Calculations on Sn substituting for In (10-fold site) in AgIn3 in Pm-3m (1 in 18) with DFT (PBEsol) yield a density of states within about 0.4 eV of the Fermi level of 0.390 states/eV per atom.
With DFT (PBEsol), we obtain for a (100)-oriented Ca5LaN4 surface in C2/m, monoclinic (film thickness 7.6 Å) a density of states within about 0.2 eV of the Fermi level of 0.501 states/eV per atom.
Calculations on the (010) surface of Au4CuGa in Cmmm (16.3 Å film) with r2SCAN+D3(BJ)-ATM yield a surface energy of 1.1 J/m2.
Calculations on Bi substituting for Pb in MgPbF6 in R-3 (1 in 4) with TM (remark: doubtful: it includes the strain energy of another functional's geometry) yield a substitution energy of -0.4 eV.
With DFT-LDA, we obtain for a (10-11)-oriented Zn4Al surface in R-3m, rhombohedral (film thickness 9.6 Å) a work function of 4.3 eV.
With optB88-vdW, we obtain for Cr incorporated on the Fe sublattice in orthorhombic FeB4 (site fraction 1/8) a density of states within about 0.4 eV of the Fermi level of 0.335 states/eV per atom.
With GAM, we obtain for a (11-20)-oriented RbCaCO3F surface in P-6m2, hexagonal (film thickness 10.2 Å) an ionization energy of 5.3 eV.
Calculations on a (100)-oriented rutile IrO2 surface (film thickness 6.7 Å) with DFT-LDA (remark: doubtful: the cells may differ in a second way, such as a distortion that only some of them made, so their differences needn't come from the stated change) yield a work function of 6.6 eV.